PBEsol predicts that Ba2NiAuAs2 in P-6m2, hexagonal has a bulk modulus of 64 GPa. SevenNet-l3i5 (machine-learned potential) gives MgSc2O in R3m, rhombohedral a bulk modulus of 111 GPa.